Calculated properties

Sr3Ag2In (P4/mmm); r²SCAN; zz component of the In electric-field-gradient tensor in its principal axis system: -13.0 ×10²¹ V/m²; η_Q(In): 0.00; magnitude of C_Q(In): 242 MHz; highest-frequency In NQR line: 40.4 MHz
monoclinic LaGaP (lanthanum gallium phosphide) (C2/m, no. 12); r²SCAN+rVV10; zz component of the La electric-field-gradient tensor in its principal axis system: 6.67 ×10²¹ V/m²; η_Q(La): 0.05; magnitude of C_Q(La): 33.2 MHz; highest-frequency La NQR line: 7.11 MHz; zz component of the Ga electric-field-gradient tensor in its principal axis system: -9.04 ×10²¹ V/m²; η_Q(Ga): 0.34